Simulation summary

compound	symmetry	method	interband contribution to ε<sub>2</sub> at 0.5 eV	interband contribution to ε<sub>2</sub> at 0.75 eV	interband contribution to ε<sub>2</sub> at 1 eV	interband contribution to ε<sub>2</sub> at 1.25 eV	interband contribution to ε<sub>2</sub> at 1.5 eV	interband contribution to ε<sub>2</sub> at 2 eV
SrFeAl9	P63/mmc	DFT-r2SCAN	65	39	34	46	41	29
Hf2AlB6	P6/mmm	DFT-r2SCAN	7.7	10	16	16	18	18
CoNSr	P4<sub>2</sub>/mmc	DFT-r2SCAN	5.7	7.7	14	9.6	5.5	13
BaSrCa2Rh	P4/mmm	DFT-r2SCAN	36	25	19	18	13	11